Calculations on a Zr atom (in C5H5Zr; bonded to 5 C, and to 3 O of the surface) of the adsorbed product of the step O-H* + (O)2Zr(C5H5)(NMe2)* → (O)3Zr(C5H5)* + HNMe2 (earlier: ZrCp(NMe2)3 binds at O-H and loses NMe2 as HNMe2, then the grafted group loses NMe2 as HNMe2 to another O-H) on surface-hydroxylated m-ZrO₂(1̄11) (4.5 OH_br/nm²) (adsorbed at a surface density of 0.75 × 10¹⁴ per cm²) with HSE06 ΔSCF on r2SCAN+rVV10 geometries (remark: not checked against measurements; the product may have lower forms; less sure for a transition metal in a compound) yield a Zr 3d5/2 core-level shift (CLS) vs. gas-phase CpZr(NMe2)3 Zr bonded to 3 N and 5 C of 0.45 eV.